Calculated properties

Within LDA on r²SCAN+rVV10 geometries, a freestanding (001)-oriented tetragonal HfO2 (P42/nmc) thin film with a thickness of 2 cation layers (hkl in the 3.6 × 3.6 × 5.2 Å cell setting, 2 H2O/25 Å² adsorbed on each face) (remark: not checked against measurements) is found to have an energy of the crystal that it was cut from relative to the bulk monoclinic (P21/c) phase of 114.6 meV per cation.